First-principles data

G0W0@HSE06 gives orthorhombic AgCs2AsTe4 in Fddd, No. 70 (start: HSE06) a smallest direct quasiparticle gap from G0W0 on top of HSE06 of 0.82 eV and a G0W0 offset of the lowest direct gap above the band gap (HSE06 starting point) of 0.00 eV.
G0W0@HSE06 gives monoclinic GeNb2Te4 in P2_1/c, No. 14 (start: HSE06) a smallest direct quasiparticle gap from G0W0 on top of HSE06 of 0.60 eV and a G0W0 offset of the lowest direct gap above the band gap (HSE06 starting point) of 0.34 eV.
G0W0@HSE06 gives ZrAl4C4 in P-3m1 (start: HSE06) a smallest direct quasiparticle gap from G0W0 on top of HSE06 of 1.50 eV and a G0W0 offset of the lowest direct gap above the band gap (HSE06 starting point) of 0.85 eV.
Experimentally, In2O3 (Ia-3) has a band gap of 2.8 eV (cubic, direct). G0W0@HSE06 gives c-diindium trioxide (start: HSE06) a smallest direct quasiparticle gap from G0W0 on top of HSE06 of 3.38 eV and a G0W0 offset of the lowest direct gap above the band gap (HSE06 starting point) of 0.00 eV.